Simulation summary

When SiTbV in P4/nmm is calculated with r2SCAN, the density is 6.90 g/cm³, the energy above competing phases is 46 meV/atom and the states at Fermi level is 0.44 per eV per atom. We ran r²SCAN+U on MoO5Sc in C2/c and found that its density is 3.24 g/cm³.